DFT results

formula	space group	case	method	remark	result
CdZnSeTe	I212121, no. 24	at 2 GPa	GGA-PBEsol	without LO-TO splitting	top optical phonon 215 cm⁻¹
BaCaPCl	R3m, no. 160	-	GGA-PBEsol	without LO-TO splitting	top optical phonon 251 cm⁻¹
LaLu3Ag4O4	I4mm, no. 107	-	rev-vdW-DF2	doubtful: it includes the strain energy of another functional's geometry	energy of formation -2.10 eV per atom
MoN2	P-6m2	-1% biaxial strain in the (0001) plane	rVV10	-	volume 9.6 Å³ per atom
CaMgPd2Zn	I-4m2, no. 119	-	GGA-PBEsol	-	volume 19.1 Å³ per atom
InAu2Sb	R-3m, no. 166	-	PET-OMAD-S (machine-learned potential)	-	lowest optical phonon at the zone centre (negative if imaginary) 76.25 cm⁻¹
LiCa2AgBr6	R3, no. 146	uniaxial [1-100] strain of +3%	PET-OMat-S (machine-learned potential)	without LO-TO splitting	top optical phonon 215 cm⁻¹
GaAl2PAs2	I-4m2, no. 119	(001) in-plane biaxial strain of +2.4%	GGA-PBEsol	-	volume 22.5 Å³ per atom
BaSrSeTe	R3m, no. 160	-	RPA@r2SCAN	-	energy of formation -2.19 eV per atom
BeZn4Se3Te2	Imm2, no. 44	-1.5% axial strain along [010] at fixed cross-section	GGA-PBEsol	-	energy relative to the unstrained cell 1.804 meV/atom; uniaxial stress, positive in tension -1.671 GPa
Ba2GaTaO6	Fm-3m	-	r²SCAN	doubtful	mean electron mass 1.24 electron masses
CaO2	Cmcm	-	LDA	-	volume 13.2 Å³ per atom